W2SrBaO8 (I-4) was studied in HSE06 hybrid DFT, where its electron effective mass equals 1.82 m_0.
COTe (R3m) was studied in HLE17 (remark: doubtful), where its electron effective mass equals 1.90 m_0.
Within r2SCAN+D3(BJ), SnGeS2Se2 (Cm) (+2% biaxial strain in the (100) plane, other dimensions held) (remark: doubtful) is found to have an electron effective mass of 0.33 m_0.
Within DFT (PBEsol), TaBi2AsO8 (P2/c) is found to have an electron effective mass of 0.76 m_0.
Within r2SCAN+D3(BJ), HP1-SiS2 (P21/c) (-3.6% uniaxial strain along [001]) is found to have an electron effective mass of 0.62 m_0.
Within HSE06+D3, YOBr (P4/nmm) (on the lattice of SbOBr) is found to have an electron effective mass of 0.61 m_0.
Within DFT (PBEsol), Ga4BaO7 (Pmn21) (+1% biaxial strain in the (001) plane, other dimensions held) is found to have an electron effective mass of 0.33 m_0.
Within rMS-RPBEl, bcc Ar (Im-3m) is found to have an electron effective mass of 0.63 m_0. As measured, Ar (solid, Fm-3m) has an electron mass of 0.5 m_e (from Wannier series of Xe impurity, impurity exciton spectra).
Hf2SnPb3O9 (P4/mmm) (at 1.5 GPa) was studied in DFT (PBEsol) (remark: doubtful), where its electron effective mass equals 0.27 m_0.
2H-GaAs (-3% biaxial strain in the (11-20) plane) was studied in MS2, where its electron effective mass equals 0.14 m_0. When unstrained GaAs (phase not stated) is measured, the electron mass is 0.067 m_e (zone centre).
C6H5FN2 (P-1) (at 1.5 GPa) was studied in HSE06+D3(BJ) (remark: doubtful), where its electron effective mass equals 5.25 m_0.
Within r2SCAN meta-GGA, AuScLu2O6 (P-1) is found to have an electron effective mass of 1.80 m_0.
InCdZnNaS4 (P1) (P1 order with 80% unlike pairs) was studied in DFT (PBEsol) (remark: doubtful: it relaxed to a cell whose proportions differ from the given one's by over 8%), where its electron effective mass equals 0.16 m_0.
Within r2SCAN meta-GGA, Al2B4SbPAs4 (Cm) (remark: doubtful) is found to have an electron effective mass of 0.32 m_0.
Within HSE06 hybrid DFT, TiZrO4 (P-421m) (+2% uniaxial strain along [001]) (remark: doubtful) is found to have an electron effective mass of 1.24 m_0.
An atomically thin sheet of Ge2Bi2Se5 (+0.5% biaxial strain in its plane) was studied in DFT-LDA, where its electron effective mass equals 0.11 m_0.
GaInPAs (Pmm2) was studied in DFT (PBEsol) (remark: doubtful: the gap is so narrow that the bands may be inverted), where its electron effective mass equals 0.03 m_0.
Ge6H12N3OP (R3m) was studied in r2SCAN+D3(BJ), where its electron effective mass equals 0.92 m_0.
Within SCAN+rVV10, SnLi2GeS4 (Cm) (-0.5% biaxial strain in the (100) plane) is found to have an electron effective mass of 0.49 m_0.
Within BEEF-vdW, scheelite-type MoCaO4 (+1.6% biaxial strain in the (100) plane, other dimensions held) is found to have an electron effective mass of 2.50 m_0.
XeF2 (I4/mmm) (+1.5% uniaxial strain along [001], other dimensions held) was studied in r2SCAN+rVV10, where its electron effective mass equals 1.71 m_0.
Within r2SCAN+D4, ZnAgCsSe2 (Cmme) is found to have an electron effective mass of 0.28 m_0.
Within DFT-LDA, Cd2Be4Se3Te3 (P3m1) is found to have an electron effective mass of 0.14 m_0.
Pb7STe6 (C2/m) (-0.5% biaxial strain in the (001) plane) was studied in DFT (PBEsol) (remark: doubtful), where its electron effective mass equals 0.12 m_0.
B2CS (I-42d) was studied in r2SCAN meta-GGA, where its electron effective mass equals 0.35 m_0.
Within r2SCAN+rVV10, C11H12FIN4O3 (P1) is found to have an electron effective mass of 1.83 m_0.
Within optB88-vdW, BiO2 (C2/c) (+1.5% biaxial strain in the (100) plane) is found to have an electron effective mass of 0.85 m_0.
Ge6SSe3Te2 (P3m1) (+2% biaxial strain in the (0001) plane) was studied in DFT (PBEsol) (remark: doubtful: the gap is so narrow that the bands may be inverted), where its electron effective mass equals 0.11 m_0.
GaSc2F9 (P-3m1) (-3.6% uniaxial strain along [0001]) was studied in DFT (PBEsol) (remark: doubtful), where its electron effective mass equals 3.92 m_0.
C12H9NOS2 (P21/c) (at 1 GPa) was studied in HSE06+D3, where its electron effective mass equals 3.53 m_0.
TiHgCu2S4 (I-42m) was studied in HSE06 hybrid DFT, where its electron effective mass equals 0.64 m_0.
SeO2 (Pmc21) (+2% biaxial strain in the (010) plane, other dimensions held) was studied in GAM, where its electron effective mass equals 1.30 m_0.